DFT results

r2SCAN predicts that interstitial As in zinc-blende BP [F-43m] (charge +1) has an on-site spring constant k_min of arsenic in the most compliant direction of 10.5 eV/Å², an on-site force constant of As along the intermediate principal axis of 14.7 eV/Å² and a largest eigenvalue of the on-site force-constant matrix of As of 34.6 eV/Å².
r2SCAN predicts that the F-43m GaP host with zinc incorporated at 1.56% of the gallium lattice positions (3.9×10²⁰ cm⁻³) (periodic array of neutral dopants, at the undoped r2SCAN lattice, no spin-orbit coupling) (remark: not checked against measurements) has a hole–dopant coupling strength (RMS matrix element × cell volume, Δk = 0.50 Å⁻¹, 0.20 eV from the VBM) of 39 eV Å³.